{"compound": "TiMoN2", "space_group": "P-6m2", "method": "GGA-PBEsol", "lowest optical-branch frequency at the BZ center (negative for an imaginary mode) [cm^-1]": 246.7}